First-principles data

DFT (r2SCAN) predicts that nitrogen interstitial migration in zinc-blende CdTe (q = +1, unpaired electrons: 2) (remark: this method missed its lab check) has a migration barrier (in all three dimensions) of 0.92 eV.